At the r²SCAN on HSE06 geometries level, S on O's site in monoclinic ZrO2 [P21/c] (charge +3, spin 1/2, on the O site with 3 Zr at a mean 2.09 Å, about C1 symmetry, nucleus: Zr with 6 O at 2.03 to 2.30 Å and 1 S at 2.98 Å, 2.98 Å from the atom with the most spin) (remark: this charge is never the stable one) shows a ⁹¹Zr quadrupole coupling constant C_Q of -61.7 MHz and an atomic spin population (Voronoi partitioning) of 0.025 electrons.